DFT results

| Crystal | Space group | Theory | Remark | Result |
|---|---|---|---|---|
| Sn(100) [I4_1/amd]/Sr3SnO(110) [Pm-3m] stack | - | r2SCAN+rVV10 | - | work of separation 1.18 J/m²; shortest distance across 2.86 Å; contact potential 2.16 eV |
| LaSi2/BP(001) stack | - | r2SCAN with HSE06 band edges | this method failed a lab check: a barrier's change between two contacts on one III–V crystal; this method failed a lab check: a barrier's change between two nitrides or other such compounds on Si or Ge | electron barrier 0.845 eV; hole barrier 1.10 eV |
| Pb(100) [Fm-3m] on a Si3Ge(110) [P-4m2] [diamond structure (100)] substrate | - | r2SCAN+rVV10 with HSE06 band edges | this method failed a lab check: a barrier's change between two metals on one substrate | electron barrier 0.721 eV; hole barrier 0.104 eV |
| Cmcm TiSi2(010) on Fm-3m LiF(100) | - | r2SCAN+rVV10 with HSE06 band edges | this method failed a lab check: a barrier's change between two metals on one substrate | electron barrier 4.40 eV; hole barrier 7.45 eV |
| Fm-3m Rb2Se(111) on P63/mmc MoTe2(0001) | - | r2SCAN+rVV10 with HSE06 band edges | - | valence offset (film less substrate) 0.696 eV; conduction offset (film less substrate) 2.12 eV |
| junction between CdS0.6875Se0.3125 and Hg0.375Zn0.625Te, pseudomorphic on GaSb(110) | - | HSE06 + spin-orbit coupling | - | electron barrier from the first layer into the second 0.661 eV; hole barrier from the first layer into the second -1.26 eV; calculated first layer's gap 1.58 eV; calculated second layer's gap 0.985 eV |
| Sn(110) [I4_1/amd]/Y2C(0001) [R-3m] stack | - | r2SCAN+rVV10 | - | work of separation 2.31 J/m²; shortest distance across 3.06 Å; contact potential 0.511 eV |
| Cd4Te2SeS | I-4, No. 82 | HSE | - | calculated least direct gap 1.50 eV; calculated band gap with spin-orbit coupling 1.32 eV |
| P-31m InSiTe3(0001) on I4/mmm Ba4Sb2O(001) | - | r2SCAN+rVV10 with HSE06 band edges | - | valence offset (film less substrate) -0.882 eV; conduction offset (film less substrate) -0.965 eV |
| Ir2GdSi2 | P4/nmm, No. 129 | r²SCAN | - | energy of formation -1.12 eV/atom |
| AlLa3Ge | Pmc2_1, No. 26 | r²SCAN | - | energy of formation -0.60 eV/atom |
| PbSb2O6(11-20) [P-31m]/InSe(0001) [P6_3/mmc] heterojunction | - | r2SCAN+rVV10 with HSE06 band edges | - | valence offset (film less substrate) -1.51 eV; conduction offset (film less substrate) 0.584 eV |
| In(101) on Al-terminated Nb2AlC(0001) | - | r2SCAN+rVV10 | - | work of separation 1.80 J/m²; work of adhesion (at most twice the metal's surface energy) 1.03 J/m²; contact angle 0 degrees; spacing 2.56 Å |
| Mg2Si(110) [Fm-3m]/BP(110) [F-43m] stack | - | r2SCAN+rVV10 | - | work of separation 1.66 J/m²; shortest distance across 2.16 Å; interface dipole -1.31 eV |
| ScPtSb(110) [F-43m]/Zr3GeO8(101) [I-42m] stack | - | r2SCAN+rVV10 | - | work of separation 1.75 J/m²; shortest distance across 1.93 Å; interface dipole 0.676 eV |
| TaB2(10-11) [P6/mmm]/PbS(100) [Fm-3m] stack | - | r2SCAN+rVV10 | this method failed a lab check: work of separation | work of separation 1.01 J/m² |
| Ta2Te3(20-1) [C2/m]/Bi(01-15) [R-3m] stack | - | r2SCAN+rVV10 | - | work of separation 0.345 J/m²; shortest distance across 3.48 Å; contact potential 0.768 eV |
| Re(0001) on W-terminated WC(0001) | - | r2SCAN+rVV10 | - | work of separation 5.76 J/m²; work of adhesion (at most twice the metal's surface energy) 5.76 J/m²; contact angle 37.1 degrees; spacing 2.31 Å |
| CsPbBr3(110) [Pm-3m]/NbRuSb(110) [F-43m] stack | - | r2SCAN+rVV10 | - | work of separation 1.13 J/m²; shortest distance across 2.58 Å; interface dipole 0.557 eV |
| ZnSnP2(110) [I-42d]/CuInSe2(110) [I-42d] stack | - | r2SCAN+rVV10 | - | work of separation 1.49 J/m²; shortest distance across 2.22 Å; interface dipole 0.0289 eV |
| Al(100) [Fm-3m] on a CaSc2O4(100) [Pnma] substrate | - | r2SCAN+rVV10 with HSE06 band edges | this method failed a lab check: a barrier's change between two metals on one substrate | electron barrier 1.78 eV; hole barrier 3.42 eV |
| TiSe2(0001) [P-3m1]/HfPdSn(110) [F-43m] stack | - | r2SCAN+rVV10 | this method failed a lab check: work of separation | work of separation 1.44 J/m² |
| Ga2Se3(010) [Cc]/BaF2(110) [Fm-3m] stack, fit 2 | - | r2SCAN+rVV10 | - | work of separation 0.499 J/m²; shortest distance across 1.82 Å; interface dipole 1.39 eV |
| P63/mmc PtSb(10-10) on Pnma Co2Si(101) | - | r2SCAN+rVV10 | - | work of separation 2.34 J/m²; shortest distance across 2.41 Å; contact potential -0.273 eV |
| NaF(100) [Fm-3m]/KAlF4(001) [P4/mbm] heterojunction | - | r2SCAN+rVV10 with HSE06 band edges | - | valence offset (film less substrate) 0.237 eV; conduction offset (film less substrate) -0.625 eV |
| Pt(111) [Fm-3m]/BaAg5(0001) [P6/mmm] stack | - | r2SCAN+rVV10 | - | work of separation 3.06 J/m²; shortest distance across 2.62 Å; contact potential 2.78 eV |
| ZnO(11-20) [P6_3mc]/AlInN2(100) [Pmc2_1] [wurtzite (11-20)] heterojunction, fit 3 | - | r2SCAN+rVV10 with HSE06 band edges | - | valence offset (film less substrate) -0.757 eV; conduction offset (film less substrate) -0.751 eV |
| Mn2Au(001) [I4/mmm]/Co2AlSi2(0001) [P-3m1] stack | - | r2SCAN+rVV10 | - | work of separation 3.63 J/m²; shortest distance across 2.35 Å; contact potential -1.17 eV |
| Mg on an amorphous HfO2 substrate | - | r²SCAN | a learned potential made the glass; this method failed a lab check: effective work function on HfO₂ | effective work function 3.23 eV |
| I41/amd Sn(110) on P63/mmc Ta2GaC(0001) | - | r2SCAN+rVV10 | - | work of separation 3.17 J/m²; shortest distance across 2.87 Å; contact potential -0.581 eV |
| Ho(10-10) [P6_3/mmc] on a CdS(110) [F-43m] substrate | - | r2SCAN+rVV10 with HSE06 band edges | this method failed a lab check: a barrier's change between two metals on one substrate; 4f levels left out | electron barrier -0.191 eV; hole barrier 2.30 eV |
| monolayer WSSe (S side down) contacted by ZrSiSe | - | r2SCAN+rVV10 | - | unrelaxed work of separation 0.292 J/m²; spacing 3.37 Å; work function of the contact 4.91 eV; change of vacuum level on adding the sheet -0.643 eV |